DFT results

α-quartz SiO2(0001) with a geminal silanol density of 9.7 nm⁻², etch step (*O)SiF3 + Cl2(g) → *OCl + SiClF3(g) (Cl2 breaking the last Si-O back bond; once the site has reacted with 1 HF), simulation cell of 1.44 nm²
functional: r2SCAN+rVV10
highest occupied eigenvalue of the reacted slab, referenced to the vacuum level, with no gas-phase products present: -7.73 eV
E_LUMO − E_vac of the slab (after the step, any gaseous product desorbed): -3.61 eV
post-reaction outward dipole of the simulation cell minus that of the pre-reaction surface (any gas-phase product excluded): 0.17 e Å

Si(100)(2×1) with two H atoms per dimer (one on each Si), etch step (*Si)2(*SiH)Si(OH) + H2O(g) + NH3(g) → (*Si)(*SiH)Si(OH)2 + *SiH + NH3(g) (H2O breaking the Si-Si back bond, with NH3 as the proton's relay), simulation cell of 1.18 nm²
functional: r2SCAN+rVV10
remark: its k-points omit Γ, so the gap may be too wide
HOMO level of the slab before the etch step (E_vac = 0): -5.13 eV
E_LUMO − E_vac of the slab before reaction: -3.48 eV
highest occupied eigenvalue of the reacted slab, referenced to the vacuum level, with no gas-phase products present: -5.22 eV
E_LUMO − E_vac of the slab (after the step, any gaseous product desorbed): -3.46 eV

aminated monoclinic HfO2(001), with 3.8 bridging NH2 and 3.8 bridging OH per nm², after replacing 1.9 NH2 per nm² by Br, surface area of 1.05 nm² per cell
functional: r2SCAN+rVV10
remark: a rebuilt layer, which a real surface needn't reach; the starting surface has a lower form
valence band maximum of the slab relative to vacuum: -6.37 eV
CBM of the slab vs. vacuum: -2.17 eV

α-Al2O3(0001) (initially bare) at a coverage of 2.9 HCl/nm², surface area of 1.37 nm² per cell
functional: r2SCAN+rVV10
valence band maximum of the slab relative to vacuum: -8.19 eV
CBM of the slab vs. vacuum: -3.24 eV

H-terminated Si0.5Ge0.5(100)-(2×1) with one H per dimer atom, etch step (*Ge)(*GeH)(*Si)SiH + HCl(g) → (*Ge)(*GeH)SiHCl + *SiH (HCl breaking the Si-Si back bond), initial coordination shell of Si: H at 1.49 Å, Si at 2.36 Å, two Ge at 2.40 and 2.45 Å, rupture of the 2.36 Å bond, supercell area 1.22 nm²
functional: r2SCAN+rVV10
remark: its k-points omit Γ, so the gap may be too wide; one random arrangement of the alloy
HOMO level of the slab before the etch step (E_vac = 0): -5.06 eV
E_LUMO − E_vac of the slab before reaction: -3.38 eV
highest occupied eigenvalue of the reacted slab, referenced to the vacuum level, with no gas-phase products present: -5.26 eV
E_LUMO − E_vac of the slab (after the step, any gaseous product desorbed): -3.50 eV

NH2/NH-terminated β-Si3N4(0001) (6.0 NH2/nm², 6.0 NH/nm²), etch step (*N)2(*NH)SiF + HF(g) → (*N)2SiF2···*NH2 (HF adding across the Si-N back bond (to *NH); biaxially strained by +2%), simulation cell of 1.56 nm²
functional: r2SCAN+rVV10
HOMO level of the slab before the etch step (E_vac = 0): -4.48 eV
E_LUMO − E_vac of the slab before reaction: -0.55 eV
change Δp in the outward component of the cell's electric dipole moment from the starting surface to the activated complex: -0.29 e Å